Computed values

[DFT (r2SCAN)] cubic Nb15CrC16 in Im-3m, no. 229: shear modulus = 204 GPa, Young's modulus = 500 GPa
[r2SCAN+U] monoclinic Zn2MnFe3O8 in C2/m, no. 12: shear modulus = 71 GPa, Young's modulus = 188 GPa
[r2SCAN+rVV10] rhombohedral La2AsN in R-3m, no. 166: shear modulus = 43 GPa, Young's modulus = 111 GPa
[DFT (r2SCAN)] InGaO3 in Pnma: shear modulus = 62 GPa, Young's modulus = 164 GPa
[DFT (r2SCAN)] HoB4 in P4/mbm: shear modulus = 149 GPa, Young's modulus = 353 GPa
[r2SCAN+rVV10] orthorhombic MgBe2Se3 in Imm2, no. 44: shear modulus = 36 GPa, Young's modulus = 91 GPa
[r2SCAN+rVV10] Sr3TiN3H in Cmcm: shear modulus = 29 GPa, Young's modulus = 73 GPa
[r2SCAN+rVV10] ZnPo in F-43m: shear modulus = 20 GPa, Young's modulus = 52 GPa